DFT results

isolated W_ad on pseudomorphic W_2ML/Ta(110)
functional: transition-state theory on PBEsol with r2SCAN+rVV10's prefactor
remark: not checked against measurements; the added element's arrangement is assumed
single-path hopping rate in the most favorable direction at 25 °C: 7.8e-06 s⁻¹
single-path hopping rate in the most favorable direction at 100 °C: 0.023 s⁻¹
single-path hopping rate in the most favorable direction at 250 °C: 210 s⁻¹
single-path hopping rate in the most favorable direction at 400 °C: 34000 s⁻¹

pristine Pt(111), ordered monolayer of the amine C18H39N (R-NH2 → RNH2*, R = octadecyl), 5 molecules per nm², 1 per cell
functional: BEEF-vdW on rev-vdW-DF2 geometries
remark: not checked against measurements
per-molecule reaction energy ΔE_r (from the uncoated surface and gaseous reactant, ΔE_r < 0 favorable): -1.42 eV
Φ_bare: 5.92 eV

surface reaction Ru(CH3C(CH2)CH3)Cl(CO)3(ads) → RuCl(CO)3(ads) + CH3C(CH2)CH3(ads) on RuAl(110) with mixed Al/Ru termination
functional: harmonic transition-state theory on r2SCAN+rVV10//rev-vdW-DF2
remark: the same calculation in rev-vdW-DF2 missed its lab check on barriers; a ligand is bound by another atom than usual; the barrier may be far too high, as the path may not begin at the reactant's lowest pose; the slab's lower magnetic state isn't used
log10 of the forward rate constant in s⁻¹ at 200 °C: -1.5
log10 of the forward rate constant in s⁻¹ at 300 °C: 1.4
log10 of the forward rate constant in s⁻¹ at 400 °C: 3.4

IrO(CH2CHCH2) adsorbed on Ir(100)
functional: rev-vdW-DF2
remark: this method missed its lab check
formation energy (reference phases: Ir(s), CH4(g), H2O(g), H2(g)): 2.50 eV

amorphous GaZnO_x (Ga/Zn = 1/2), O atom (bonded to 1 Ga and 3 Zn; 2.45 Å from the defect) at interstitial H (charge -1; as H on metal; nearest metals Zn at 1.7 Å, Zn at 1.7 Å, Zn at 2.6 Å, Ga at 2.7 Å and Zn at 2.7 Å)
functional: r2SCAN
remark: such values missed their lab check; a learned potential made the glass; usually not the lowest form at this charge
¹⁷O QCC (C_Q): -4.08 MHz
quadrupolar asymmetry: 0.59

interstitial oxygen in amorphous gallium zinc oxide (Ga:Zn = 5:1), charge -2, as an oxide ion, with O bonded to Ga at 1.84 Å, Ga at 1.86 Å, Zn at 1.97 Å
functional: r2SCAN
remark: a learned potential made the glass
maximum harmonic wavenumber ν̃_max of the defect atoms, host held fixed: 678 cm^-1
net charge on that O (Bader partitioning): -1.31 e

amorphous InGaO_x (In/Ga = 1/2), O atom (bonded to 1 In and 3 Ga; 2.69 Å from the defect) at interstitial H (charge -1; as a hydroxyl; nearest metals Ga at 2.5 Å, Ga at 2.5 Å, Ga at 2.5 Å, Ga at 2.6 Å and In at 2.8 Å)
functional: r2SCAN
remark: such values missed their lab check; a learned potential made the glass; metals trap two of the electrons, and in HSE06 such forms are almost never as stable as charge +1; includes a lasting rearrangement of the glass
¹⁷O QCC (C_Q): 2.08 MHz
quadrupolar asymmetry: 0.78

Ga3AlP4 (space group P-43m), Pd on Al's site, an ordered alloy
functional: HSE06
d_min(Pd–P), q = +1: 2.31 angstrom
Pd off-site displacement, q = +1: 0.25 angstrom
d_min(Pd–P), q = -2: 2.34 angstrom
Pd off-site displacement, q = -2: 0.01 angstrom
d_min(Pd–P), q = -3: 2.32 angstrom
Pd off-site displacement, q = -3: 0.01 angstrom

the first transition state in the aqueous cleavage of the Si-Si bond of SiH(SiH3)2-SiH3 (a cluster model of silicon) by HF2⁻, 1 further explicit water, etchant at 1 mol/L, associative path; at this point: Si-F forms
functional: ωB97M-V/SMD//B3LYP-D4
Wiberg bond order between the central Si and the leaving Si: 0.97
IAO-derived charge of the silicon center: 0.26 e
leaving-silicon IAO charge: 0.38 e
Wiberg bond order (WBO) of the forming silicon–fluorine bond: 0.18

gas-phase dissociative electron attachment e⁻ + CoCp(CO)(CNMe) → CoCp(CO)⁻ + CNMe, CNMe: methyl isocyanide
functional: PBE0-D3(BJ)//ωB97X-D3(BJ)
remark: not checked against measurements; the double hybrid and the other functionals disagree
thermochemical onset at 0 K: 0.54 eV

GaAs, hydrogen–sulfur complex (H_i–S_As), charge +1, spin 1/2, about C3v symmetry, nucleus: Ga with 4 As at 2.44 to 2.45 Å, 5.86 Å from the atom with the most spin, mean of 3 alike
functional: r2SCAN on HSE06 geometries
remark: this charge is never the stable one; the isotropic part lacks core polarization; in a test radical the isotropic part was over 25% off the all-electron value
A_iso(⁶⁹Ga): 21.4 MHz
⁶⁹Ga anisotropic hyperfine parameter b (A∥ = a + 2b): 1.46 MHz

monolayer of MoS2, then modified (S replaced by Cl: 1.4 per nm²), recoil ejection of Cl from the surface, kick along the outward normal to the Cl atom, which has 3 Cl-Mo bonds to the surface and is outermost, 1.40 nm² cell at 0 K, one trajectory after a recoil of 3.066 eV
functional: r2SCAN molecular dynamics
remark: the fragment may still share charge with the slab where its flight was stopped
maximum restoring force on the Cl atom: 1.41 eV/Å
chlorine height increase Δh at peak force: 0.48 angstrom
angle between the flight direction and the surface normal as the Cl comes clear: 10 °
parallel kinetic energy E_∥ of Cl on clearing the surface: 0.02 eV
instantaneous kinetic energy of the substrate atoms as the Cl breaks clear: 0.24 eV
maximum atomic displacement in the slab as the Cl atom clears the surface: 0.22 angstrom

gas-phase ligand exchange between ZrHF3 and AlH3 to form ZrH2F2 and AlH2F
functional: r2SCAN-D4//ωB97X-D3(BJ)
remark: not checked against measurements
reaction enthalpy ΔH_r (298 K): 48.7 kJ/mol

gas-phase ligand exchange Cu(dmap)2 + BCl3 → Cu(dmap)Cl + BCl2OCH(CH2N(CH3)2)(CH3), dmap: 1-dimethylamino-2-propoxide
functional: transition-state theory with Eckart tunneling on ωB97M-V//ωB97X-D3(BJ)
remark: not checked against measurements; in ωB97M-V at 300 °C it's limited by collisions, so only an upper bound; overstated, as the saddle lies below the reactants
log10 of the per-collision reaction probability at 100 °C in the high-pressure limit: 0.0
log10 of the per-collision reaction probability at 200 °C in the high-pressure limit: 0.0
log10 of the per-collision reaction probability at 300 °C in the high-pressure limit: 0.0
log10 of the per-collision reaction probability at 400 °C in the high-pressure limit: 0.0

surface step MoCl4* + Si* → MoCl3* + SiCl* on the Si-terminated Mo3Si(110) surface carrying 8.9 preadsorbed Si per nm², 1.35 nm² cell
functional: harmonic transition-state theory on rev-vdW-DF2
remark: this method missed its lab check on clean surfaces' barriers; may be too fast, as any rise to the separated fragments isn't counted
log10(k_f/s⁻¹) at 200 °C, per site at unit coverages: 6.6
log10(k_f/s⁻¹) at 300 °C, per site at unit coverages: 7.7
log10(k_f/s⁻¹) at 400 °C, per site at unit coverages: 8.5

[V(C2H6O7P2)(H2O)4]⁺ in aqueous solution, octahedral, triplet, ligand bound by 2 phosphoryl O, protonated at alcohol O and phosphoryl O ×2; ligand, in any protonation state: 1-hydroxyethane-1,1-diphosphonate
functional: B3LYP-D4/C-PCM with no outer waters
r(O–H) for the most positive H: 0.972 angstrom
zero point energy E_ZP: 548.4 kJ/mol
CN of V: 6

HfZrO4 (space group Pc), yttrium–nitrogen complex (Y_Hf–N_O), polar orthorhombic phase, Hf and Zr in alternate (001) planes, charge +2, on the O site with 2 Zr at 2.04 to 2.16 Å and 1 Hf at 2.13 Å, atom: Y with 7 O at 2.14 to 2.98 Å, part of the defect
functional: r2SCAN
ground-state q_Bader(Y): 2.24 e

Al(EtCp)Cl2 adsorbed on Al-terminated Ni2Al3(10-11)
functional: detailed balance with unit sticking on rev-vdW-DF2
remark: this method missed its lab check on binding energies
log10 of the rate constant for desorption in s⁻¹ at 200 °C: -9.2
log10 of the rate constant for desorption in s⁻¹ at 300 °C: -4.6
log10 of the rate constant for desorption in s⁻¹ at 400 °C: -1.4

bare monoclinic HfO2(-111), band of the torsion of CH3 bonded to N (mixed with the skeletal bend at Si bonded to two C, N and O; rock of CH3 bonded to Si; the highest in wavenumber of 3 such; one mode per cell) at the reacting site after the step SiMe2(NMe2)2 → SiMe2(NMe2)* + NMe2*, 1.3 nm² cell
functional: PBEsol
remark: such values missed their lab check in r2SCAN+rVV10; the product may have lower forms
harmonic frequency: 375 cm^-1

amorphous mixed oxide of indium, gallium and zinc in the atomic proportions 2:1:1, Zn atom (bonded to 4 O; 2.89 Å from the defect) at interstitial H (charge +1; as a hydroxyl; nearest metals Zn at 2.5 Å, In at 2.6 Å, Zn at 2.7 Å, Ga at 2.9 Å and Zn at 2.9 Å)
functional: r2SCAN
remark: such values missed their lab check; a learned potential made the glass; includes a lasting rearrangement of the glass
⁶⁷Zn NMR quadrupolar coupling parameter C_Q: 23.7 MHz
quadrupolar asymmetry: 0.39

H3PO4-promoted Si–O bond cleavage by water in the aluminum silicate cluster SiF3-OAl(OH)2(H2O) in aqueous solution, 3 further explicit waters, etchant at 1 mol/L, associative path
functional: PBE0-D3(BJ)/SMD//B3LYP-D4
remark: this method missed its lab check; in ωB97M-V/SMD it lies below a neighboring minimum, so is no barrier from that side; includes the metal's uptake of water; the metal may hold too few waters; forms with a further bridge, which can be much lower, were left out
ΔG(separated reactants → H-transfer TS3) at 25 °C: -20.4 kJ/mol

amorphous In-Ga-Zn oxide (In:Ga:Zn = 1:3:6), O atom (bonded to 1 Ga and 3 Zn; 2.88 Å from the defect) at an O vacancy (charge +2; the missing O was bonded to 1 Ga and 3 Zn; nearest metals Zn at 2.3 Å, Zn at 2.5 Å, Zn at 2.6 Å, Ga at 2.8 Å and Zn at 3.2 Å)
functional: r2SCAN
remark: such values missed their lab check; a learned potential made the glass; includes a lasting rearrangement of the glass
¹⁷O QCC (C_Q): -1.14 MHz
quadrupolar asymmetry: 0.40

a Ga vacancy near the interface of SiO2 on the polar faces of GaN, 5.9 Å into the GaN from interface 1, the Ga face, (0001), of GaN against SiO2, at a site bonded to 4 N
functional: r2SCAN
remark: one site in one model; a metastable level in HSE06; the defect moves or rebonds away from this site; a broken-symmetry spin state; the same calculation in HSE06 missed its lab check
trap energy E_T − E_V for the +2/+1 transition, with respect to the GaN valence band: 0.02 eV

Nb(110) slab, initially bare, with S surface coverage of 1.1 atoms per square nanometre, 0.92 nm² cell
functional: r2SCAN+rVV10
remark: this method missed its lab check on level shifts
WF: 4.78 eV
work function change upon surface modification: 0.09 eV

bixbyite In2O3 (space group Ia-3), N on O's site next to Zn on In's site, charge +2, spin 1, on the In site with 6 O at a mean 2.19 Å, about C1 symmetry, nucleus: Zn with 4 O at 1.98 to 2.10 Å and 1 N at 2.21 Å, part of the defect, 2.21 Å from the atom with the most spin
functional: r2SCAN on HSE06 geometries
remark: the isotropic part lacks core polarization
⁶⁷Zn isotropic hyperfine interaction A_iso: -1.86 MHz
⁶⁷Zn dipolar hyperfine coupling T (A∥ = a_iso + 2T): 2.09 MHz

AlH(acac) adsorbed on Al-terminated NiAl(100), acac: acetylacetonate
functional: optB88-vdW//rev-vdW-DF2
remark: the same calculation in rev-vdW-DF2 missed its lab check
formation energy (reference phases: Al(s), CH4(g), H2O(g), H2(g)): 0.66 eV

MgZn3Se4 (space group P-43m), Sr on Mg's site, an ordered alloy
functional: r2SCAN with HSE06 band edges
remark: a charge may not be stable; a further charge may be stable
highest stable defect charge state: 1 e
minimum stable charge state: 0.00 e

theta-Al2O3, silicon–hafnium complex (Si_Al–Hf_Al), charge -1, spin 1/2, on the Al site with 4 O at a mean 1.77 Å and the Al site with 6 O at a mean 1.93 Å, about Cs symmetry, nucleus: O with 4 Al at 1.81 to 1.99 Å, 4.21 Å from the atom with the most spin, mean of 2 alike
functional: DD-PBE0 on HSE06 geometries
Fermi contact hyperfine coupling a_iso of ¹⁷O: -19.7 MHz
anisotropic ¹⁷O hyperfine coupling constant b (A∥ = a + 2b): -1.93 MHz
¹⁷O nuclear quadrupole coupling e²Qq/h: -0.92 MHz
spin-up minus spin-down electron count in the atom's Voronoi cell: 0.019 electrons

diamond cubic Si (space group Fd-3m), Bi on Si's site next to C on Si's site, net spin 0 μB at charge +1 and 1 μB at charge 0
functional: HISS + one-dimensional multiphonon theory with HSE06 coupling
remark: depends on where the coupling is taken; such values missed their lab check badly, and real capture can be far faster
hole capture cross-section σ_p at 300 K via direct multiphonon emission, defect charge q = 0 before capture: 2.7e-18 cm²

subsurface interstitial N under the Si-terminated MnP-type RhSi(011) surface, axes b < a < c, the most weakly bound atom of an adsorbed layer of 10.1 N atoms/nm² (8 per cell), with the others left on the surface, most stable site up to 2.15 Å deep
functional: rev-vdW-DF2
remark: a whole plane shifted sideways, so it may depend on the slab's size; in this small cell a structure with slid planes lies lower
Δr_max of the host atoms (due to all N in the cell): 1.25 angstrom
substrate deformation energy per supercell caused by all its N atoms: 6.79 eV

the reaction HCHO* → CH2* + O* on Mo(110) precovered with 10.7 F per nm², 1.12 nm² cell
functional: optB88-vdW//rev-vdW-DF2
remark: the same calculation in rev-vdW-DF2 missed its lab check on clean surfaces' barriers; the layer has a lower arrangement that the search missed; the layer rearranges into a higher form than its reference, and a lower one may exist; any barrier to entering the layer is left out
apparent activation energy relative to the gas-phase reactant: -1.56 eV

one Cs atom on free-standing monolayer 1T-ZrS2 with two S vacancies, one in each face and as close as they can be
functional: HSE06+rVV10 on r2SCAN+rVV10 geometries
remark: not checked against measurements; the empty opening is metastable
ΔE‡ for passage through the sheet, relative to the landing site: 2.50 eV